Simulation summary

* Ag₂HgSnSe₄ (space group #31), under uniaxial strain of +3% in the [010] direction: SOGGA energy relative to the unstrained structure 2.746 meV atom⁻¹, applied uniaxial stress (σ > 0 for tension) 1.122 GPa
* zirconium pentatelluride (space group #63), under uniaxial strain of +0.75% in the [001] direction: PET-MAD-S 1.6+D3(BJ) (machine-learned potential) energy relative to the unstrained structure 0.323 meV atom⁻¹, applied uniaxial stress (σ > 0 for tension) 0.399 GPa
* La₃Cu₃Bi₄ (space group #220), under uniaxial strain of -1% in the [110] direction: PBEsol energy relative to the unstrained structure 0.966 meV atom⁻¹, applied uniaxial stress (σ > 0 for tension) -1.229 GPa
* SbAlCl₆ (space group #12), (010) biaxial strain, ε = -1%: rev-vdW-DF2 energy relative to the unstrained structure 0.308 meV atom⁻¹, avg. in-plane stress (+ = tension) -0.102 GPa
* Sr₃In₂O₆ (space group #139), +1.5% (001) biaxial strain, out-of-plane dimension fixed: MACE-MPA-0 (machine-learned potential) energy relative to the unstrained structure 5.326 meV atom⁻¹, avg. in-plane stress (+ = tension) 3.345 GPa
* Sn₂S₃Se (space group #2), (001) biaxial strain, ε = -2.4%: r2SCAN+D3(BJ) energy relative to the unstrained structure 7.607 meV atom⁻¹, avg. in-plane stress (+ = tension) -2.158 GPa
* Pb₃SnTe₄ (space group #12), (001) biaxial strain, ε = +1%: PBEsol energy relative to the unstrained structure 1.753 meV atom⁻¹, avg. in-plane stress (+ = tension) 0.856 GPa
* In₅AlAs₄Sb₂ (space group #25), strained +5.4% in shear between [010] and [100]: PBEsol energy relative to the unstrained structure 4.394 meV atom⁻¹, τ 0.908 GPa
* scheelite lutetium orthovanadate, (110) biaxial strain, ε = -3.6%: MACE-MPA-0 (machine-learned potential) energy relative to the unstrained structure 15.01 meV atom⁻¹, avg. in-plane stress (+ = tension) -5.255 GPa
* CuCrO2 (space group P63/mmc), -1.5% biaxial strain in the (0001) plane: rigid-ion Morse (force field) energy relative to the unstrained structure 5.002 meV atom⁻¹, avg. in-plane stress (+ = tension) -4.899 GPa
* PbHfSiO₅ (space group #15), +1.5% (100) biaxial strain, out-of-plane dimension fixed: MACE-MPA-0 (machine-learned potential) energy relative to the unstrained structure 6.198 meV atom⁻¹, avg. in-plane stress (+ = tension) 4.519 GPa
* CoPtPd₂Si₅ (space group #156), +3% [0001] uniaxial strain, lateral dimensions fixed: PET-MAD-S 1.6 (machine-learned potential) energy relative to the unstrained structure 7.943 meV atom⁻¹, applied uniaxial stress (σ > 0 for tension) 5.278 GPa
* elemental silver (space group #229), under uniaxial strain of +1.2% in the [001] direction: EAM (force field) energy relative to the unstrained structure -0.107 meV atom⁻¹, applied uniaxial stress (σ > 0 for tension) -0.176 GPa
* W₃Si₂ (space group #127), (001) biaxial strain, ε = -1%: HSE06 energy relative to the unstrained structure 3.823 meV atom⁻¹, avg. in-plane stress (+ = tension) -4.064 GPa
* modified spinel zinc silicate, (001) biaxial strain, ε = -1.5%: PET-OMAD-S (machine-learned potential) energy relative to the unstrained structure 4.005 meV atom⁻¹, avg. in-plane stress (+ = tension) -4.443 GPa
* La2NiCuSi4 (space group Amm2), -1.2% biaxial strain in the (001) plane: MACE-MPA-0 (machine-learned potential) energy relative to the unstrained structure 2.517 meV atom⁻¹, avg. in-plane stress (+ = tension) -1.843 GPa
* LaCN₂Cl (space group #11), -3.6% (001) biaxial strain, out-of-plane dimension fixed: revTPSS energy relative to the unstrained structure 35.01 meV atom⁻¹, avg. in-plane stress (+ = tension) -10.34 GPa
* TeSe (space group #1), +1% [100] uniaxial strain, lateral dimensions fixed: rev-vdW-DF2 (remark: doubtful: it relaxed to a cell whose proportions differ from the given one's by over 8%) energy relative to the unstrained structure 0.312 meV atom⁻¹, applied uniaxial stress (σ > 0 for tension) 0.407 GPa
* SnSi₃O₈ (space group #5), (001) biaxial strain, ε = +1.5%: rigid-ion Morse (force field) energy relative to the unstrained structure 0.644 meV atom⁻¹, avg. in-plane stress (+ = tension) 0.454 GPa
* CdZn2SeTe2 (space group P3m1), +1.5% uniaxial strain along [11-20]: WC energy relative to the unstrained structure 1.012 meV atom⁻¹, applied uniaxial stress (σ > 0 for tension) 0.765 GPa
* GeAsSe (space group Pnna), +2.25% biaxial strain in the (001) plane: PET-MAD-S 1.6+D3(BJ) (machine-learned potential) energy relative to the unstrained structure 6.879 meV atom⁻¹, avg. in-plane stress (+ = tension) 1.859 GPa
* BaSr₂Hg₄ (space group #71), (001) biaxial strain, ε = -4.5%: PET-OMat-S (machine-learned potential) energy relative to the unstrained structure 17.77 meV atom⁻¹, avg. in-plane stress (+ = tension) -1.911 GPa
* calcium scandate (space group #62), strained +1.8% in shear between [100] and [010]: r2SCAN energy relative to the unstrained structure 0.935 meV atom⁻¹, τ 1.402 GPa
* In₂Ga₃N₅ (space group #160), under uniaxial strain of +1% in the [112̄0] direction: r2SCAN energy relative to the unstrained structure 0.803 meV atom⁻¹, applied uniaxial stress (σ > 0 for tension) 2.053 GPa
* CuBC4N4 (space group P-43m), -1% biaxial strain in the (110) plane: r2SCAN energy relative to the unstrained structure 0.526 meV atom⁻¹, avg. in-plane stress (+ = tension) -0.423 GPa
* RuCo₂Ni₂Si₁₀ (space group #160), -3.6% (0001) biaxial strain, out-of-plane dimension fixed: MACE-MPA-0 (machine-learned potential) energy relative to the unstrained structure 46.63 meV atom⁻¹, avg. in-plane stress (+ = tension) -16.63 GPa
* Rb₂Al₂PbSn (space group #99), strained +2.25% in shear between [110] and [001]: r2SCAN energy relative to the unstrained structure 0.477 meV atom⁻¹, τ 0.197 GPa
* Ti₆Nb₃FeRu₂ (space group #65), under uniaxial strain of -1.5% in the [100] direction: MACE-MPA-0 (machine-learned potential) energy relative to the unstrained structure 1.024 meV atom⁻¹, applied uniaxial stress (σ > 0 for tension) -1.376 GPa
* alpha-TiAu, (001) biaxial strain, ε = -2%: LDA (remark: doubtful) energy relative to the unstrained structure 7.222 meV atom⁻¹
* CaCu5-type YCo₅, strained +0.75% in shear between [112̄0] and [11̄00]: PET-OMat-S (machine-learned potential) energy relative to the unstrained structure 0.114 meV atom⁻¹, τ 0.359 GPa
* MgCdHg₂Se₄ (space group #121), (110) biaxial strain, ε = +1%: PBEsol energy relative to the unstrained structure 1.213 meV atom⁻¹, avg. in-plane stress (+ = tension) 0.740 GPa
* In₃Ga₄P₄As₃ (space group #160), -4.5% (0001) biaxial strain, out-of-plane dimension fixed: SevenNet-l3i5 (machine-learned potential) energy relative to the unstrained structure 45.22 meV atom⁻¹, avg. in-plane stress (+ = tension) -7.136 GPa